Calculated properties

* N$_2$O* → NO* + N* on Ru(0001) at an hfac precoverage of 1.3 nm⁻², 1.59 nm² cell, hfac: hexafluoroacetylacetonate: harmonic transition-state theory on r2SCAN+rVV10//rev-vdW-DF2 (remark: the same calculation in rev-vdW-DF2 missed its lab check on clean surfaces' barriers) log10 of the forward rate constant in s⁻¹ (200 °C) 11.4, log10 of the forward rate constant in s⁻¹ (300 °C) 11.7, log10 of the forward rate constant in s⁻¹ (400 °C) 11.9, log10 of the backward rate constant in s⁻¹ (300 °C, per site at unit coverages) -9.1, log10 of the reaction probability per collision from the gas (300 °C, if the layer doesn't block it) 0.0
* reaction Ni(dmap)2* → Ni(CH3N(CH3)CH2C(CH3)O)(dmap)* + H* on Ni/Si-terminated NiSi(111) precovered with 7.8 Ni per nm², 1.54 nm² cell, dmap: 1-dimethylamino-2-propoxide: harmonic transition-state theory on r2SCAN+rVV10//rev-vdW-DF2 (remark: the same calculation in rev-vdW-DF2 missed its lab check on clean surfaces' barriers; the barrier may be too high, as the path starts above the reactants' lowest state; may be too fast, as any rise to the separated fragments isn't counted) log10 of the forward rate constant in s⁻¹ (200 °C) 2.2, log10 of the forward rate constant in s⁻¹ (300 °C) 4.1, log10 of the forward rate constant in s⁻¹ (400 °C) 5.4, log10 of the reaction probability per collision from the gas (300 °C) 0.0